- TlOH in P-3m1, trigonal: vdW-DF-cx mass density 7.14 g/cm^3; vs observed: TlOH (phase not stated): density = 7.44 g/cm³ (298 K)